Calculated properties

| formula | symmetry | system | functional | remark | result |
|---|---|---|---|---|---|
| MgY3C | Pm-3m | - | DFT (PBEsol) | - | DOS within ~0.2 eV of E_F 1.387 states/eV per atom; G_VRH 34.34 GPa; polycrystalline Young's modulus (Hill) 88.36 GPa; elastic constant C11 101.9 GPa; elastic constant C12 52.45 GPa; elastic constant C44 42.80 GPa |
| cubic VRu₂Si | Fm3̄m, cubic | at 2.5 GPa | WC | not the ground state | DOS within ~0.2 eV of E_F 0.801 states/eV per atom; average Fermi velocity 2.040 10⁵ m/s; DOS spin polarization near E_F 73.74 %; largest on-site spin moment 0.784 Bohr magnetons |